With r2SCAN shifted to the HSE06 gap, we obtain for EuZnB5O10 in #14 an optical absorption edge at 1 μm⁻¹ (direct transitions only) of 3.16 eV, a calculated absorption onset energy minus bandgap of 0.03 eV, an optical absorption edge at 10 μm⁻¹ (direct transitions only) of 3.25 eV, an α_dir(589 nm) of 0.00 per μm and a photovoltaic efficiency limit of a 0.5 μm film from direct optical transitions of 3.0 %.
With r2SCAN+U, we obtain for Bi4Cu3V2O14 in #2 a principal component of the electric field gradient at the vanadium site of 1.92 ×10²¹ V/m², an asymmetry parameter of the electric field gradient at V of 0.22, a modulus of the vanadium nuclear quadrupole coupling e²Qq/h of 2.42 MHz and a max. NQR freq. (V) of 0.515 MHz.
With r2SCAN meta-GGA, we obtain for Zr4PSe5 in #12 a bare intraband plasma frequency ħω_p of 2.73 eV, a smallest principal Drude plasma energy ħω_p of 1.51 eV, a lowest plasmon frequency of 1.00 eV, a transparency bandwidth above the plasmon resonance of 0.00 eV, a total solar absorptance of an opaque surface of 57 % and a daylight transmittance of a 10 nm film of 37 %.
Calculations on MgPd4Au in #65 with r2SCAN meta-GGA yield a plasma frequency ωp of 5.08 eV, an rms Fermi velocity ⟨v_F²⟩^(1/2) of 5.21 ×10⁵ m/s, an interconnect figure of merit ρλ of 11.4 ×10⁻¹⁶ Ω m², a lowest plasma frequency ωp of 4.90 eV, a plasma frequency along the direction where it is highest of 5.22 eV and a figure of merit ρλ along the optimal transport axis of 10.3 ×10⁻¹⁶ Ω m².
Calculations on Y2Co4InGe3 in #115 with r2SCAN meta-GGA yield an occupation n_5p per In atom of 2.3, an EF-referenced center of mass of the occupied In 5p partial DOS of -3.81 eV, an occupation n_4s per Ge atom of 1.4, an EF-referenced center of mass of the occupied Ge 4s partial DOS of -9.20 eV, an occupation n_4p per Ge atom of 3.1 and an EF-referenced center of mass of the occupied Ge 4p partial DOS of -3.47 eV.
Calculations on Ca2Rh2In in #71 with r2SCAN meta-GGA yield a bulk resistivity times mean free path along the axis where the product is largest of 27.5 ×10⁻¹⁶ Ω m².
With r2SCAN meta-GGA, we obtain for MgNi3Zn4 in P4/mmm a L* value of 73, a color coordinate a* of 5, a yellowness (b*) of 0.00 and a CIELAB chroma of 5.
With r2SCAN meta-GGA, we obtain for MnNi7 in #225 an ε2 at 0.5 eV excluding the intraband (Drude) term of 42, an ε2 at 0.75 eV excluding the intraband (Drude) term of 34, an ε2 at 1 eV excluding the intraband (Drude) term of 28, an ε2 at 1.25 eV excluding the intraband (Drude) term of 28, an ε2 at 1.5 eV excluding the intraband (Drude) term of 24 and an ε2 at 2 eV excluding the intraband (Drude) term of 18.
Calculations on BaSrTiO4 in I4mm with r2SCAN meta-GGA yield a NN Ti–O separation of 1.96 Å, a NN Ba–O separation of 2.60 Å and a NN Sr–O separation of 2.65 Å.
Calculations on Hf3Si in Pm-3m with r2SCAN meta-GGA yield a Hf 5d PDOS at EF (states/eV/Hf atom) of 0.61 and a Si 3p PDOS at EF (states/eV/Si atom) of 0.28.
With r2SCAN+U+rVV10, we obtain for AgMn5Cl12 in #12 a ΘCW of -6.5 K.
With r2SCAN+rVV10, we obtain for Na3GaSe3 in #14 a calculated electronic band gap of 2.80 eV.
With r2SCAN+rVV10, we obtain for LaCeH2I4 in #187 an electron eff. mass (ab plane) of 43 mₑ.
Calculations on Y11Ni4Ge6 in #12 with r2SCAN meta-GGA yield an occupation n_4p per Ge atom of 3.3 and an EF-referenced center of mass of the occupied Ge 4p partial DOS of -2.13 eV.
With r2SCAN shifted to the HSE06 gap, we obtain for Li2CuSiS4 in Pmn21 a calculated absorption onset energy minus bandgap of 0.05 eV, an optical absorption edge at 10 μm⁻¹ (direct transitions only) of 1.32 eV, an α_dir(589 nm) of 14 per μm and a photovoltaic efficiency limit of a 0.5 μm film from direct optical transitions of 31.3 %.
Calculations on LaInSn6 in #123 with r2SCAN meta-GGA yield a DOS at EF of 0.37 per eV per atom.
Calculations on Cs6U5O12(AsO4)4 in #2 with r2SCAN meta-GGA yield a NN As–O separation of 1.64 Å, a NN U–O separation of 1.80 Å and a NN Cs–O separation of 2.98 Å.
With r2SCAN meta-GGA, we obtain for Yb2Cu(SO4)2(TeO3)2 in #2 an effective electron mass at 6° to the [10−1] direction of 26 mₑ and an effective electron mass at 12° to the [1−10] direction of 48 mₑ.
Calculations on CaAgAl4 in #63 with r2SCAN meta-GGA yield a NN Ag–Al separation of 2.56 Å, a NN Al–Al separation of 2.69 Å and a NN Ca–Al separation of 2.98 Å.
With r2SCAN meta-GGA, we obtain for Sr5Al4 in #12 an elastic tensor component C46 of 3.2 GPa.
With r2SCAN meta-GGA, we obtain for Zr5Fe4Co in #123 a largest local spin moment inside an integration sphere of 1.45 μ_B.
With r2SCAN meta-GGA, we obtain for NaLiOsCl6 in #163 a mean Na Bader volume of 9.6 Å^3, a mean Li Bader volume of 3.6 Å^3, a mean Os Bader volume of 13.8 Å^3 and a mean Cl Bader volume of 30.1 Å^3.
Calculations on Ba4Ga2O7 in #14 with r2SCAN meta-GGA yield an electron effective mass m* of 0.43 mₑ.
With r2SCAN meta-GGA, we obtain for TlClO4 in #62 a calculated minimum direct band gap with spin-orbit coupling of 5.25 eV.
Calculations on C7H4BrN3O2 in #14 with r2SCAN+rVV10 shifted to the HSE06 gap yield a principal refractive index at 589 nm (42° from a) of 1.54, a refractive index for 589 nm light polarised parallel to the b-axis of 2.14 and a n(589 nm) at 28° from c of 2.72.
With r2SCAN+rVV10, we obtain for Li2PbPaBr8 in #2 a Pa atomic magnetic moment μ(Pa) of 0.97 μ_B.
Calculations on FeIr2Pd in #160 with r2SCAN meta-GGA yield a N(EF) with SOC of 0.89 per eV per atom.
Calculations on Ir2PdZn9 in #123 with r2SCAN meta-GGA yield a bulk resistivity times mean free path along the axis where the product is largest of 15.6 ×10⁻¹⁶ Ω m².
With HSE06 hybrid DFT, we obtain for PdGaF6 in #2 a largest sphere-integrated Pd moment magnitude of 0.65 μ_B.
Calculations on Ca2Ag6P5 in #139 with r2SCAN meta-GGA yield a plasma frequency ωp of 3.07 eV, an rms Fermi velocity ⟨v_F²⟩^(1/2) of 6.27 ×10⁵ m/s, an interconnect figure of merit ρλ of 34.0 ×10⁻¹⁶ Ω m², a lowest plasma frequency ωp of 2.59 eV, a plasma frequency along the direction where it is highest of 3.29 eV and a figure of merit ρλ along the optimal transport axis of 30.5 ×10⁻¹⁶ Ω m².
Calculations on ThGe in #225 with r2SCAN meta-GGA yield an occupation n_4p per Ge atom of 2.9 and an EF-referenced center of mass of the occupied Ge 4p partial DOS of -1.49 eV.
With r2SCAN+rVV10, we obtain for K3TlBr6 in #14 a formation enthalpy of -1.43 eV atom⁻¹.